Calculated properties

r²SCAN+rVV10 gives CuZnTaTe4 (I222) a density of 6.46 g/cm³, an energy above competing phases of 80 meV/atom and a cohesive energy of 3.77 eV/atom.
r²SCAN+rVV10 gives LiAl2O2N (Cmc21) a density of 2.94 g/cm³, an energy above competing phases of 33 meV/atom and a cohesive energy of 5.80 eV/atom.
r²SCAN+rVV10 predicts that MgHg2ZnSe4 (I-42m) has a density of 6.33 g/cm³, an energy above competing phases of 33 meV/atom and a cohesive energy of 2.64 eV/atom.
r²SCAN+rVV10 predicts that K4PtSn9 (I4mm) has a density of 4.56 g/cm³, an energy above competing phases of 45 meV/atom and a cohesive energy of 3.21 eV/atom.
r²SCAN+rVV10 gives Rb4Ta5W10N20 (Pmm2) a density of 12.03 g/cm³, an energy above competing phases of 30 meV/atom, a cohesive energy of 6.58 eV/atom and a states at Fermi level of 0.11 per eV per atom.
DFT-r2SCAN predicts that Sc6B6N2HF (R3m) has a density of 3.69 g/cm³, a cohesive energy of 6.08 eV/atom and a states at Fermi level of 0.214 per eV per atom.
DFT-r2SCAN predicts that Zn2PtRu3O12 (Cmmm) has a density of 7.11 g/cm³, an energy above competing phases of 49 meV/atom, a cohesive energy of 4.47 eV/atom and a states at Fermi level of 0.39 per eV per atom.
DFT-r2SCAN predicts that ThZrMn18Co20 (I4/m) has a density of 8.47 g/cm³, an energy above competing phases of 73 meV/atom, a cohesive energy of 4.24 eV/atom and a states at Fermi level of 0.60 per eV per atom.